bare Si(100), with buckled dimers (p(2×2)), reaction SiMe3(NMe2) → SiMe3* + NMe2* (dissociative adsorption), 1.18 nm² cell by RPBE//r2SCAN+rVV10 (remark: not checked against measurements) => adsorption energy before reaction (negative if bound) -0.19 eV, reaction energy (from the separated reactants to the product) -1.23 eV